* an isolated pair of neutral Si and Cl atoms, lowest electronic state found, spin-unrestricted: scalar-relativistic r2SCAN S² expectation value at an internuclear distance of 1.5 Å 0.76, S² expectation value at an internuclear distance of 1.6 Å 0.76, S² expectation value at an internuclear distance of 1.8 Å 0.76
* an isolated pair of neutral Ti and Kr atoms, lowest electronic state found, spin-unrestricted: scalar-relativistic r2SCAN S² expectation value at an internuclear distance of 1.2 Å 1.00, S² expectation value at an internuclear distance of 1.3 Å 1.00, S² expectation value at an internuclear distance of 1.4 Å 1.00, S² expectation value at an internuclear distance of 1.5 Å 2.11, S² expectation value at an internuclear distance of 1.6 Å 2.11, S² expectation value at an internuclear distance of 1.8 Å 2.12
* neutral H atom interacting with a neutral Ga atom in vacuum, lowest-energy spin-unrestricted solution found: scalar-relativistic r2SCAN S² expectation value at an internuclear distance of 0.25 Å 2.00, S² expectation value at an internuclear distance of 0.3 Å 2.00, S² expectation value at an internuclear distance of 0.35 Å 2.00, S² expectation value at an internuclear distance of 0.4 Å 2.00, S² expectation value at an internuclear distance of 0.45 Å 2.00, S² expectation value at an internuclear distance of 0.5 Å 2.00
* an isolated pair of neutral Cd and Hg atoms, lowest electronic state found, spin-unrestricted: scalar-relativistic r2SCAN S² expectation value at an internuclear distance of 0.9 Å 2.01, S² expectation value at an internuclear distance of 1 Å 2.01, S² expectation value at an internuclear distance of 1.1 Å 2.02, S² expectation value at an internuclear distance of 1.2 Å 2.01, S² expectation value at an internuclear distance of 1.3 Å 2.02, S² expectation value at an internuclear distance of 1.4 Å 2.01